Computed values

Calculations on a Zn atom (bonded to 4 O; 3.93 Å from the defect) at an O vacancy (charge 0; the missing O was bonded to 1 Ga and 2 Zn; nearest metals Ga at 1.6 Å, Zn at 1.7 Å, Zn at 2.1 Å, Zn at 2.9 Å and Ga at 3.0 Å) in reduced-density amorphous InGaZnO₄ (ρ = 5.24 g cm⁻³) with LAK on r²SCAN geometries (remark: such values missed their lab check; a learned potential made the glass; includes a lasting rearrangement of the glass) yield a ⁶⁷Zn C_Q of 22.3 MHz.